Calculated properties

Task: estimate the PBEsol+D3(BJ) result for a sheet of BiSbTe3 (+0.8% biaxial strain in its plane).
Answer: EA 4.30 eV

Task: estimate the r2SCAN result for a sheet of Bi3SbS6 (remark: doubtful).
Answer: EA 5.18 eV

Q: What does r2SCAN give for a free-standing 2D crystal of ordered Ge0.25Sn0.75O?
A: The EA is 2.56 eV.

Q: What does PBEsol give for a sheet of WMoS4 (+0.75% biaxial strain in its plane)?
A: The EA is 4.15 eV.

Task: estimate the PBEsol result for a free-standing 2D crystal of antimony telluride (Sb2Te3).
Answer: EA 4.26 eV

Q: What does r2SCAN give for a free-standing 2D crystal of SnPb5O6 (remark: doubtful)?
A: The EA is 1.66 eV.

Task: estimate the PBEsol result for a free-standing 2D crystal of WSeTe (isotropic in-plane strain of +2.4%).
Answer: EA 3.79 eV

Q: What does PBEsol give for a free-standing 2D crystal of molybdenum diselenide (MoSe2) (in the unit cell of NbSe2)?
A: The EA is 4.45 eV.

Q: What does HSE03 give for a free-standing 2D crystal of Sn2Ge2SeTe3 (isotropic in-plane strain of +0.8%) (remark: doubtful)?
A: The EA is 3.63 eV.

Q: What does PBE give for a free-standing 2D crystal of BiLiBr4 (isotropic in-plane strain of +1%)?
A: The EA is 4.62 eV.

Q: What does LDA give for a free-standing 2D crystal of thallium iodide (TlI) (isotropic in-plane strain of +3%)?
A: The EA is 2.87 eV.

Task: estimate the LDA result for a free-standing 2D crystal of Ga3As2N.
Answer: EA 4.61 eV